Calculated properties

Task: estimate the r2SCAN+D3(BJ) result for PbLu2I2 (R-3m) (-0.75% isotropic strain within the (0001) plane).
Answer: a-axis length 4.282 Å, length of lattice vector c 31.63 Å, density 8.043 g/cc, average distance from each atom to its closest neighbor 3.031 Å, shortest Pb–X distance (X in the first shell) 2.972 Å and largest Pb–ligand distance in the first coordination shell 2.972 Å

Q: What does MACE-MPA-0 (machine-learned potential) give for Ca2Li2PAs (P-6m2)?
A: The G_H is 33.97 GPa, the E_Hill is 82.16 GPa, the single-crystal elastic constant C11 is 103.1 GPa, the single-crystal elastic constant C12 is 29.59 GPa, the single-crystal elastic constant C13 is 24.50 GPa and the single-crystal elastic constant C33 is 69.13 GPa.

Task: estimate the DFT (r2SCAN) result for CdLu3N (Pm-3m) (remark: without LO-TO splitting).
Answer: highest optical phonon frequency at Γ 378 cm^-1

Task: estimate the r2SCAN+D3(BJ) result for CdZn3Pb2O6 (C2) (remark: doubtful).
Answer: direction-averaged hole mass m_h (harmonic mean) 0.939 m₀